Calculated properties

Crystal & Symmetry & System & Theory & Remark & Result \\
\hline
amorphous InGaZnO₄ & - & O atom (bonded to 2 In and 1 Ga; 2.86 Å from the defect) at an O vacancy holding two H (charge +2; as one H on metal and a hydroxyl; the missing O was bonded to 3 In and 1 Zn; nearest metals Zn at 1.7 Å, In at 2.2 Å, In at 2.3 Å, In at 2.5 Å and Zn at 3.0 Å) & HSE06 on r2SCAN geometries & such values missed their lab check; a learned potential made the glass & NQCC C_Q for ¹⁷O 6.07 MHz \\
V_Ti in a-Ru₅₀Ti₅₀ & - & avg. over sites & r²SCAN & not checked against measurements; a learned potential made the glass; only 1 site gave a value; sites were chosen for an easy hop of the host's atom & activation barrier for an adjacent Ti atom to fill the vacancy 1.02 eV \\
Ta(NH3)Cl adsorbed on N-terminated ε-TaN(10-11) & - & - & rev-vdW-DF2 & some starts fell apart, so it may be short-lived & net charge of the adsorbed species by Bader analysis 0.86 e; ΔΦ (after minus before adsorption) at one adsorbate per 1.12 nm² -0.57 eV; highest-frequency harmonic mode of the adsorbate 3431 1/cm \\
SnO₂:Cl (P42/mnm, 2.08% of the O sublattice, [Cl] = 1.1×10²¹ cm⁻³) & - & periodic neutral dopants on C2v sites, pristine r2SCAN cell, no SOC & r²SCAN & not checked against measurements; another form is close in energy, and other methods may prefer it & Fermi energy above the conduction band edge for jellium doping of the pure host to the same electron density 1.297 eV \\
decomposition of adsorbed SiI₃N(C(CH₃)(NCH(CH₃)₂))(CH(CH₃)₂) to adsorbed SiI₂N(C(CH₃)(NCH(CH₃)₂))(CH(CH₃)₂) and an adsorbed iodine atom on the silicon-terminated (111) surface of NiSi₂ & - & - & RPBE//rev-vdW-DF2 & not checked against measurements; a lower, chelated state may have been missed & reaction energy with each species adsorbed separately -0.66 eV \\
perovskite (CaTiO₃)_8 containing 2 Ca-site La and 2 Ti-site Sc & - & single quasirandom supercell with P1 symmetry at zero stress, pseudocubic axes a, b, c from shortest to longest & r2SCAN+rVV10 & not checked against measurements; the perovskite cell's tilts and polarity may come from its cation order & average M–X–M angle between connected octahedra 153.0 °; largest departure of a unit-cell angle from 90° 0.7 ° \\
Mo(110): cyclo[CH(CH₃)CH₂CH₂CH₂CH₂CH₂]* → cyclo[C(CH₃)CH₂CH₂CH₂CH₂CH₂]* + H* & - & - & rev-vdW-DF2 & this method missed its lab check & intrinsic activation energy of the surface step, from the adsorbed reactant 0.92 eV; transition-state energy referenced to the vapour-phase reactant 0.17 eV \\
Ta2Si & I4/mcm & Ta vacancy & PBEsol + transition-state theory with r2SCAN vibrations & the same calculation in r2SCAN missed its lab check on diffusion in compounds & log₁₀ of the defect's own diffusivity parallel to c (cm²/s, not multiplied by defect concentration) at 300 °C -28.2 \\
the gas-phase dissociative electron attachment e⁻ + tBuOH → CH3C(CH2)(CH3)OH⁻ + H & - & parent molecule: tert-butanol & CCSD(T)//ωB97X-D3(BJ) & not checked against measurements & 0 K thermochemical limit for the reaction 3.69 eV \\
AlTa₂C & P6₃/mmc, hexagonal & Ru replacing C & r²SCAN & - & net Bader charge of ruthenium -1.05 e; μ(Ru) 0.0 μB; defect relaxation volume 16.0 Å^3; shortest Ru-C interatomic distance 2.30 Å; shortest Ru-Ta interatomic distance 2.32 Å \\
gas-phase dissociative electron attachment e⁻ + TeMeBr → TeBr + CH3⁻ & - & - & r2SCAN-D4//ωB97X-D3(BJ) & not checked against measurements & 0 K thermochemical limit for the reaction 2.12 eV \\
3C-carborundum & - & P replacing Si, q = +1, defect density 1×10²⁰ cm⁻³, without phonon-carrier scattering & r2SCAN + T-matrix and Boltzmann transport & this method missed its lab check on dopants that give free carriers & average phonon-defect scattering rate at 2 THz due to the mass difference only 0.00071 ns⁻¹; average phonon-defect scattering rate at 3 THz due to the mass difference only 0.0039 ns⁻¹; average phonon-defect scattering rate at 4 THz due to the mass difference only 0.014 ns⁻¹; average phonon-defect scattering rate at 6 THz due to the mass difference only 0.10 ns⁻¹; average phonon-defect scattering rate at 8 THz due to the mass difference only 0.64 ns⁻¹; average phonon-defect scattering rate at 12 THz due to the mass difference only 2.2 ns⁻¹ \\
Au_4 cluster on α-Al₂O₃(0001) hydroxylated with 15.3 bridging OH per nm² & - & not reacted with the substrate & HSE06+D3(BJ)//r2SCAN+rVV10 & the same calculation in r2SCAN+rVV10 missed its lab check; the flat form may be barely stable, or a saddle; the flat form isn't level & energy of the heaped or upright form less the flat-lying form -0.90 eV \\
free-standing (001)-cut membrane of rutile-structured GeO₂ (P42/mnm) comprising 7 cationic layers & - & clean slab & r2SCAN+rVV10 & not checked against measurements; the k-mesh can miss a band edge & bulk-referenced electron affinity (average of the two surfaces) 4.78 eV \\
OH-terminated amorphous HfO₂ (6.7 OH nm⁻²) & - & HfCl4 adsorbed on a full inhibitor layer of ethanethiol (bound by EtSH + OH* → C2H5S* + H2O; 3.3 per nm²), in-plane cell area 1.19 nm² & transition-state theory on r2SCAN+rVV10 & not checked against measurements; one patch of a glass that a learned potential made; with estimated vibrations & Arrhenius activation energy of molecular desorption at 250 °C 1.41 eV; log10(A_des / s⁻¹) for molecular desorption at 250 °C 18.2; log10 of the rate coefficient for molecular desorption in s⁻¹ at 150 °C 1.4; log10 of the rate coefficient for molecular desorption in s⁻¹ at 250 °C 4.6; log10 of the rate coefficient for molecular desorption in s⁻¹ at 350 °C 6.8 \\
RuO₃ on Ru(0001) & - & - & rev-vdW-DF2 & - & ΔZPVE on adsorption 0.05 eV; net charge of the adsorbed species by Bader analysis -1.12 e; ΔΦ (after minus before adsorption) at one adsorbate per 1.02 nm² 0.08 eV; highest-frequency harmonic mode of the adsorbate 715 1/cm \\
a-GeS₂ & - & reaction Ge-S + HF → Ge-F + H-S of one molecule with one Ge-S bond, at a single typical bond 2.26 Å long, where the attacked germanium has 4 Ge–S bonds and the leaving sulfur has 2 S–Ge bonds 82° apart, ahead of the molecule's arrival & r2SCAN+rVV10 & a learned potential made the glass & attacked-Ge Bader charge 1.39 e; net atomic charge of the leaving S from Bader analysis -0.71 e \\
Σ77 (645)[11-2] symmetric tilt grain boundary in fcc Ir & - & - & PBEsol + Landauer transport & the same calculation in r2SCAN missed its lab check & specific resistance 0.476 fΩ m²; R̄ 48.1 %; conductance per area from the Landauer formula 1.009 ×10¹⁵ S/m² \\
tetragonal barium metatitanate & - & Ga replacing Ba & r²SCAN & the perfect host is probably unstable at 0 K; this charge state isn't settled & Bader charge of the Ga atom in charge state +1 1.89 e; Bader charge of the Ga atom in charge state -1 0.78 e \\
isolated Y⁰–Te⁰ atom pair & - & best candidate found for the electronic ground state & scalar-relativistic r2SCAN & - & highest occupied one-electron energy level at an internuclear separation of 1.4 Å -3.26 eV; highest occupied one-electron energy level at an internuclear separation of 1.5 Å -3.50 eV; highest occupied one-electron energy level at an internuclear separation of 1.6 Å -3.29 eV; highest occupied one-electron energy level at an internuclear separation of 1.8 Å -3.92 eV; highest occupied one-electron energy level at an internuclear separation of 2 Å -3.86 eV; highest occupied one-electron energy level at an internuclear separation of 2.2 Å -3.98 eV \\
RhSi & Pnma & Si vacancy & r²SCAN & not checked against measurements & migration volume along a 4.5 Å^3; ν0 (Vineyard), a-axis hop 3.5 THz; magnitude of the imaginary frequency at the saddle point for migration along a 2.4 THz \\
amorphous In-Ga-O with In:Ga = 2:1 & - & O atom (bonded to 2 In and 2 Ga; to 3 In and 1 Ga without the defect; 2.69 Å from the defect) at interstitial H (charge +1; as a hydroxyl; nearest metals Ga at 2.3 Å, Ga at 2.5 Å, In at 2.7 Å, In at 3.1 Å and In at 3.3 Å) & r²SCAN & such values missed their lab check; a learned potential made the glass; includes a lasting rearrangement of the glass & NQCC C_Q for ¹⁷O -1.76 MHz; asymmetry ηQ of the quadrupole coupling tensor 0.65 \\
interstitial H in amorphous In-Ga oxide (In:Ga = 3:1) & - & charge -1, with H bonded to In at 1.84 Å, In at 2.15 Å, In at 2.30 Å, and 2.34 Å from the nearest O & r²SCAN & a learned potential made the glass; this method's wavenumbers just missed their lab check & ω_max of H (harmonic) 1430 1/cm; q_Bader(H) -0.47 e \\
CF₃COOH adsorbed on silicon (100)-(2×1) terminated with one H per dimer atom & - & intact molecule, surface coverage 0.85 nm^-2 & ωB97M-V//r2SCAN+rVV10 & not checked against measurements; at best metastable, as a reacted form is lower in r2SCAN+rVV10 & adsorption energy E_ads (negative = exothermic) -0.37 eV \\